Calculated properties

When the isolated Pd adatom on Al(111) at an A step (square microfacet) is calculated with transition-state theory on r2SCAN+rVV10 (remark: this method missed its lab check on barriers; the adatom is metastable, as it's lower once it enters or rearranges the surface), the hopping rate per path along the step edge, at its foot, at 25 °C is 31 s⁻¹, the hopping rate per path along the step edge, at its foot, at 100 °C is 5200 s⁻¹, the hopping rate per path along the step edge, at its foot, at 250 °C is 1.8e+06 s⁻¹ and the hopping rate per path along the step edge, at its foot, at 400 °C is 4.5e+07 s⁻¹.
We ran RPBE on platinum volume diffusion in crystalline fcc rhodium (remark: the same calculation in r2SCAN missed its lab check) and found that its energy of substitutional Pt relative to the lowest-energy Pt configuration there is 0.00 eV and its relative stability of the Pt_Rh–V_Rh pair (energy above the most stable Pt state there) is 1.59 eV.
We ran PBEsol on r2SCAN+rVV10 geometries on the Pd(111)/Pca2_1-ZrO2(111)/Pd(111) junction in short circuit (6 cation layers thick, fcc Pd strained to match the film, abrupt interfaces, single domain, polarization referenced to cubic fluorite) (remark: the same calculation in r2SCAN+rVV10 missed its lab check; includes any change in the interface's bonding) and found that its change in the interfacial barrier E_C − E_F on ferroelectric switching (P away from minus toward the electrode) is 0.15 eV.
When gaseous ZnCl2(thf) (name: dichloro(tetrahydrofuran)zinc) is calculated with G0W0@ωB97X-D3(BJ)//ωB97X-D3(BJ) (remark: not checked against measurements), the binding energy of occupied level 8, counted from the highest, with levels of like energy grouped is 14.1 eV, the binding energy of occupied level 9, counted from the highest, with levels of like energy grouped is 15.1 eV, the binding energy of occupied level 10, counted from the highest, with levels of like energy grouped is 15.7 eV, the binding energy of occupied level 11, counted from the highest, with levels of like energy grouped is 16.6 eV, the binding energy of occupied level 12, counted from the highest, with levels of like energy grouped is 17.3 eV and the binding energy of occupied level 13, counted from the highest, with levels of like energy grouped is 17.5 eV.
When I at a vacancy trap site in Ni (Fm-3m) (FM, I coordinated by 12 Ni) is calculated with RPBE, the I LVM energy (lowest of 3 modes, fixed host) is 16 meV, the I vibrational energy ħω (middle of three modes, frozen host lattice) is 16 meV and the energy of the highest of the three local vibrational modes of I in a frozen host lattice is 16 meV.
When the reaction Fe(CO)5 → Fe(CO)4* + CO (neutral ligand's displacement) on OH-terminated α-cristobalite SiO2(101), 4.9 single SiOH/nm² (surface supercell of 1.63 nm²) is calculated with r2SCAN+rVV10, the Bader atomic charge Q(O) of the reacting atom in the transition-state structure is -1.45 e, the Bader atomic charge Q(Fe) of the reacting atom in the transition-state structure is 0.92 e and the Bader atomic charge Q(C) of the reacting atom in the transition-state structure is 1.05 e.
We ran transition-state theory with Eckart tunneling on r2SCAN-D4//ωB97X-D3(BJ) on the vapor-phase ligand metathesis of Ga(CH3)3 with SiF4 giving Ga(CH3)2F and SiF3CH3 (remark: not checked against measurements) and found that its log₁₀[k_∞(100 °C)/(cm³ molec⁻¹ s⁻¹)] is -24.0, its log₁₀[k_∞(200 °C)/(cm³ molec⁻¹ s⁻¹)] is -22.0, its log₁₀[k_∞(300 °C)/(cm³ molec⁻¹ s⁻¹)] is -20.7 and its log₁₀[k_∞(400 °C)/(cm³ molec⁻¹ s⁻¹)] is -19.7.
When CuPd (Pm-3m) (shear plane (110), shear direction [1-11], remaining stresses zero) is calculated with r2SCAN (remark: past the first instability in r2SCAN), the deformation energy (7% strain in shear) is 4.6 meV atom⁻¹, the deformation energy (7.9% strain in shear) is 5.6 meV atom⁻¹, the deformation energy (8.8% strain in shear) is 6.6 meV atom⁻¹, the deformation energy (10.5% strain in shear) is 8.5 meV atom⁻¹, the deformation energy (11.4% strain in shear) is 9.5 meV atom⁻¹ and the deformation energy (11.8% strain in shear) is 9.9 meV atom⁻¹.
We ran RPBE on rescaled r2SCAN geometries on N trapped at a vacancy in Au (Fm-3m) (remark: not checked against measurements) and found that its log10 of the vacancy-to-host-atom ratio at which half of the nitrogen is trapped at 100 °C is -2.1, its log10 of the vacancy-to-host-atom ratio at which half of the nitrogen is trapped at 400 °C is -1.5 and its log10 of the vacancy-to-host-atom ratio at which half of the nitrogen is trapped at 800 °C is -1.3.
We ran rev-vdW-DF2 on adsorbed HCO on Ru(0001) bearing 1.3 preadsorbed 1,5-cyclooctadiene (cod) molecules per nm² (1.59 nm² cell, cod: 1,5-cyclooctadiene) and found that its q_ads (Bader) is -0.66 e, its work function change upon adsorption, ΔΦ is 0.01 eV and its top harmonic vibrational frequency of the adsorbed species is 2845 cm⁻¹.
When the reaction Co(iPr-amd)2* → Co(CH3CH(CH2)NC(CH3)NCH(CH3)CH3)(iPr-amd)* + H* on Co/Si-terminated CoSi(100) precovered with 5.1 Cl per nm² (1.56 nm² cell, iPr-amd: N,N'-diisopropylacetamidinate) is calculated with harmonic transition-state theory on rev-vdW-DF2 (remark: this method missed its lab check on clean surfaces' barriers; the surface itself rearranges; the layer rearranges into a higher form than its reference, and a lower one may exist; may be too fast, as any rise to the separated fragments isn't counted), the log10 of the reactive sticking coefficient at 300 °C, neglecting site blocking by the layer is -8.8.
We ran LAK on r2SCAN geometries on an In atom (bonded to 6 O at 2.09 to 2.35 Å) in a-InGaZnO (In:Ga:Zn = 5:1:3) (defect-free quenched configuration #6) (remark: such values missed their lab check, which had only other elements; a learned potential made the glass) and found that its C_Q(¹¹⁵In) is -241 MHz.
When a surface Si atom (bonded to 3 N, and to O of the adsorbate; 0.2 Å below the adsorbate-free surface's top heavy atom) beside reacted iPrOH (split into C3H7O (on Si) and H (on N)) on bare (0001)-oriented β-Si3N4 surface (at a coverage of 0.67/nm²) is calculated with r2SCAN+rVV10 (remark: the surface is metastable, as it has a lower form; other products may be lower), the Si-N bond length (min) is 1.71 Å, the maximum Si–N bond length is 1.80 Å and the bond length between surface Si and adsorbate O is 1.60 Å.
When an Si-site Al substitution at the coincidence interface joining Pnma NiSi(010) to Ta-terminated WC-type TaN(0001) (areal solute density 1/1.42 nm⁻², commensurate 5:19 surface cells, θ = 7.4°, ε(TaN) = 3.5%, -3%) is calculated with r2SCAN (remark: not checked against measurements; an idealized interface, with no sites tried inside the TaN), the lowest segregation energy, referenced to a substitutional site in bulk NiSi (negative values favour segregation) is -0.20 eV.
We ran B3LYP-D4/C-PCM with 12 explicit outer waters on aqueous [TeO(C6H5O7)(OH)3]²⁻ (octahedral, singlet, ligand bound by 1 alcohol O and 1 carboxyl O, protonated at carboxyl O; ligand, in any protonation state: citrate) and found that its average tellurium–alcohol O bond length is 2.000 Å, its mean length of the Te–O bonds to the ligand's carboxyl donors is 2.100 Å, its average tellurium–oxo bond length is 1.891 Å, its mean tellurium–oxygen distance for coordinated OH⁻ is 1.961 Å, its number of solute–H···OH₂ hydrogen bonds to the outer waters is 2 and its count of accepted hydrogen bonds from outer-sphere water is 10.
When perovskite-type NdAlO3 (R-3c, relaxed at zero stress, pseudocubic axes a ≤ b ≤ c, monodomain, mechanically clamped response at 0 K) is calculated with LDA (remark: not checked against measurements; functionals give different space groups), the secant permittivity along b between ±1 MV/cm is 22.6, the field-induced polarization along b at 1 MV/cm is 1.92 μC cm⁻² and the energy stored per unit volume in a 1 MV/cm field parallel to b is 0.96 J/cm³.
When MoH2Cp2 adsorbed on Mo(321) precovered with 10.8 O per nm² (A = 1.67 nm²) is calculated with rev-vdW-DF2 (remark: an adsorbate's ring lies on the surface, and has nearly left its metal; an adsorbed state may be short-lived; it may split as it lands), the q_ads (Bader) is -1.17 e, the work function change upon adsorption, ΔΦ is -0.62 eV and the top harmonic vibrational frequency of the adsorbed species is 3153 cm⁻¹.
We ran r2SCAN+rVV10 on P42/nmc-phase ZrO2 (tetragonal) (epitaxially strained to the (101) plane of the polar phase at +1% biaxial strain, in its own lowest-energy orientation) (remark: this method missed its lab check) and found that its energy relative to the polar orthorhombic Pca2_1 film is 24.3 meV per formula unit.
When the band of the bend of OH bonded to two Zn (mixed with the bend of OH bonded to Ga; the higher in wavenumber of 2 such; one mode per cell) at the reacting site before the step O-H* + O-SiH2(NEt2)* → (O)2SiH2* + HNEt2 (earlier: SiH2(NEt2)2 binds at O-H and loses NEt2 as HNEt2) on a-InGaZnO4 terminated by OH at an areal density of 6.9 nm⁻² (simulation cell of 1.2 nm²) is calculated with r2SCAN+rVV10 (remark: one small patch, and a learned potential made the glass), the participation of the named motion in the band is 61 %.
When a free-standing (111) slab, 0.41 nm thick, of CoAl (Pm-3m) (5-atomic-layer slab, Al termination on both surfaces, 300 K, current ∥ [10-1]) is calculated with r2SCAN on rescaled PBEsol geometries (remark: not checked against measurements), the σ/σ_bulk in the constant relaxation time approximation with τ = τ_bulk is 1.24.
We ran r2SCAN+rVV10 on layered hexagonal (held flat) GaN with In on 8.33% of the cation sites (clamped to the wurtzite phase's (0001) plane at +1% biaxial strain, one quasi-random Ga44In4N48 cell) (remark: not checked against measurements) and found that its ΔE vs. wurtzite film is 518.3 meV per formula unit.
We ran rev-vdW-DF2 on Ni(iPr-dad) adsorbed on Al-terminated Ni2Al3(10-11) (iPr-dad: 1,4-diisopropyl-1,4-diazabutadiene) and found that its q_ads (Bader) is -3.06 e, its work function change upon adsorption at one adsorbate per 1.93 nm² is -0.45 eV and its top harmonic vibrational frequency of the adsorbed species is 3016 cm⁻¹.
When a V_O–H pair near the orthorhombic Hf0.5Zr0.5O2(100)/amorphous Al2O3 heterointerface (0.0 Å into the a-Al2O3 from interface 1) is calculated with HSE06 (remark: one site in one model; this method missed its lab check), the 91Zr isotropic hyperfine interaction at the main spin-bearing atom, charge state 0 is 91.4 MHz.
We ran RPBE//r2SCAN+rVV10 on the reaction Hf(C2H5)* + 3 F* → Hf vacancy + HfF3(C2H5)(g) at a top Hf atom (originally bonded to 6 F; already out on the surface, 6.3 Å from its lattice site) on fluorinated (-111) surface of monoclinic HfO2 with 18.3 F atoms per nm² (rebuilt surface, 1.31 nm² simulation cell) (remark: not checked against measurements; the surface has many rebuilt forms, and lower ones may exist; the surface is metastable, as it has a lower form) and found that its ΔE_des of the etch product is 0.72 eV.
When a surface Co atom (bonded to 7 Si, and to W of the adsorbate; 0.3 Å below the adsorbate-free surface's top heavy atom) beside reacted WCl6 (split into Cl5W (on Co and Si) and Cl (on Si)) on bare CoSi2(111), ending in a Si-Co-Si trilayer (coverage 0.91 per nm²) is calculated with PBEsol ΔSCF on r2SCAN+rVV10 geometries (remark: its lab check passed, but had no case like this; its calibration, in a metal, may not carry over; other products may be lower), the binding energy of the Co 2p3/2 photoemission line (zero at the Fermi level, calibrated using one measured line) is 778.87 eV.
We ran HSE06 on r2SCAN geometries on an O atom (neighbours Ga at 1.82 Å (which has 4 O), Ga at 1.84 Å (4 O), Zn at 2.01 Å (4 O); 2.84 Å from the defect) at an O vacancy holding one H (charge +1; as H on metal; the missing O was bonded to 2 Ga and 1 Zn; nearest metals Ga at 1.8 Å, Zn at 2.0 Å, Ga at 2.8 Å, Ga at 3.5 Å and Ga at 3.6 Å) in a-Ga-Zn-O (cation ratio Ga:Zn = 1:1) (remark: such values missed their lab check; a learned potential made the glass; the sign means little, as η is near 1) and found that its ¹⁷O NMR quadrupolar coupling parameter C_Q is -3.93 MHz and its electric-field-gradient (EFG) asymmetry η is 0.97.
We ran HSE06 ΔSCF on r2SCAN geometries on an In atom (neighbours O at 2.14, 2.18, 2.20, 2.21, 2.27 and 2.27 Å; nearest metal Ga at 2.99 Å) in a-InGaZnO (In:Ga:Zn = 3:2:1) (defect-free quenched configuration #7) (remark: not checked against measurements; a learned potential made the glass) and found that its In 3d core-level shift (CLS) from the mean In binding energy in the pristine film is -0.25 eV.
When [GeF2(H2O)] in aqueous solution (trigonal pyramid, spin singlet) is calculated with ωB97M-V/SMD//B3LYP-D4 with 12 explicit outer waters, the net intrinsic atomic orbital charge of the outer-sphere water molecules is 0.11 e.
We ran optB86b-vdW on r2SCAN geometries on vacancy-assisted In migration in WC (P-6m2) (W-site substitutional–vacancy pair, vacancy also on the W site) (remark: not checked against measurements; activation energies built on it missed their lab check) and found that its migration barrier within the (001) plane is 4.16 eV, its upper bound on the migration barrier for three-dimensional diffusion is 4.16 eV and its energy of the highest solute–vacancy exchange transition state above the lowest-energy solute–vacancy pair is 1.66 eV.
We ran PBEsol on vacancy-assisted diffusion of substitutional Mn on W sites in W (Im-3m) (path: the lowest for long-range travel) (remark: this method missed its lab check) and found that its activation energy for migration in the most favorable orientation, uniaxially stressed along [100] to -1% strain is 1.560 eV and its activation energy for migration in the most favorable orientation, uniaxially stressed along [100] to +1% strain is 1.565 eV.
We ran r2SCAN ΔSCF on HSE06 geometries on an O atom (bonded to 4 Hf at 2.11 to 2.83 Å; 4.6 Å from the defect's centre; 5.9 Å into the amorphous HfO2 from the interface) at an O vacancy (charge +2; 5.1 Å into the amorphous HfO2 from the interface) in a stack of amorphous Al2O3 with an amorphous HfO2 overlayer (remark: atoms' shifts narrowly missed their lab check; one small model of the interface; includes a wider rearrangement of the stack) and found that its O 1s chemical shift from the average binding energy in the bulk-like region of the amorphous HfO2 in the absence of the defect is -0.02 eV.
When Cr/1T-ZrS2 monolayer with one upper-face S monovacancy (one Cr atom, no substrate) is calculated with r2SCAN+rVV10 (remark: not checked against measurements), the through-layer migration barrier for an atom landing on the upper face, relative to its landing site is 2.08 eV, the through-sheet diffusion barrier from below, starting at the landing site is 1.93 eV and the ΔE‡ for passage through the sheet from the most stable site is 2.13 eV.